DFT results

r2SCAN+rVV10 run on a-SiO2 with a surface OH coverage of 4.1 per nm², reaction O-H* + HfCp(NMe2)3 → O-Hf(C5H5)(NMe2)2* + HNMe2 (HfCp(NMe2)3 = (cyclopentadienyl)tris(dimethylamido)hafnium) at a full inhibitor layer of trimethoxy(phenyl)silane (bound by SiPh(OMe)3 + H* → SiC8H11O2* + CH4O; 2.1 per nm²), 1.45 nm² cell (remark: an unconfirmed saddle; one patch of a glass that a learned potential made; the slab has a lower form) finished: Bader charge of the reacting O atom at the transition state = -1.59 e, Bader charge of the reacting H atom at the transition state = 0.48 e, Bader charge of the reacting Hf atom at the transition state = 2.42 e, Bader charge of the reacting N atom at the transition state = -1.20 e
r2SCAN+rVV10 run on amorphous Al2O3 with 7.2 OH per nm², reaction O-[C2H6ClSi]* + MoCl5 → O-MoCl4* + [C2H6ClSi]Cl at a full inhibitor layer of dichlorodimethylsilane (bound by SiMe2Cl2 + H* → SiC2H6Cl* + HCl; 3.6 per nm²), less one molecule per cell,, 1.11 nm² cell (remark: an unconfirmed saddle; one patch of a glass that a learned potential made; the slab has a lower form) finished: Bader charge of the reacting O atom at the transition state = -1.34 e, Bader charge of the reacting Si atom at the transition state = 2.94 e, Bader charge of the reacting Mo atom at the transition state = 2.19 e, Bader charge of the reacting Cl atom at the transition state = -0.64 e
r2SCAN+rVV10 run on a-Ta2O5 with a surface OH coverage of 4.7 per nm², reaction O-H* + HfCp2Cl2 → O-Hf(C5H5)2Cl* + HCl (HfCp2Cl2 = dichlorobis(cyclopentadienyl)hafnium), 1.27 nm² cell (remark: one patch of a glass that a learned potential made; the slab has a lower form) finished: Bader charge of the reacting O atom at the transition state = -1.29 e, Bader charge of the reacting H atom at the transition state = 0.60 e, Bader charge of the reacting Hf atom at the transition state = 2.31 e, Bader charge of the reacting Cl atom at the transition state = -0.71 e
r2SCAN+rVV10 run on a-HfO2 with a surface OH coverage of 6.7 per nm², reaction O-H* + MoO2Cl2 → O-MoO2Cl* + HCl at a full inhibitor layer of ethanol (bound by EtOH + OH* → C2H5O* + H2O; 5.9 per nm²), less one molecule per cell,, 1.19 nm² cell (remark: an unconfirmed saddle; one patch of a glass that a learned potential made) finished: Bader charge of the reacting O atom at the transition state = -1.16 e